Computed values

Compound; Symmetry; System; observed; Method; Remark; Result
LiNbS₃; R3c; -; -; PBEsol; -; orientationally averaged effective hole mass (harmonic average) 0.632 m0
AlB₄N₅; R3m; -1% biaxial strain in the (10-10) plane; -; GFN1-xTB (tight binding); -; "orientationally averaged effective hole mass (harmonic average) 2.785 m0; strain energy per atom 3.098 meV/atom; mean in-plane stress (negative in compression) -7.263 GPa"
titanium(IV) oxide(B); C2/m; -; TiO2 (anatase, I41/amd): hole mass 0.8 m_e; GFN1-xTB (tight binding); doubtful; orientationally averaged effective hole mass (harmonic average) 2.949 m0
Y₃GeN₃O₂; Fmm2; -0.75% biaxial strain in the (001) plane; -; PBEsol; -; "orientationally averaged effective hole mass (harmonic average) 0.925 m0; strain energy per atom 1.566 meV/atom; mean in-plane stress (negative in compression) -2.544 GPa"
B₄N₃P; Cm; +0.75% biaxial strain in the (001) plane; -; PBE; -; "orientationally averaged effective hole mass (harmonic average) 0.372 m0; strain energy per atom 1.649 meV/atom; mean in-plane stress (negative in compression) 4.695 GPa"
SnSi4C5; I-4m2; +1.12% shear strain between [110] and [001]; -; PBE; doubtful; orientationally averaged effective hole mass (harmonic average) 0.529 m0
SrPbTi₂O₆; P4/mmm; -3% biaxial strain in the (001) plane, other dimensions held; -; PBEsol; -; "orientationally averaged effective hole mass (harmonic average) 0.714 m0; strain energy per atom 34.74 meV/atom; mean in-plane stress (negative in compression) -16.29 GPa"
15R-carborundum; -; +1% biaxial strain in the (0001) plane, other dimensions held; unstrained SiC (6H, P63mc): hole mass 1 m_e (single overall value); mBJ; -; orientationally averaged effective hole mass (harmonic average) 0.610 m0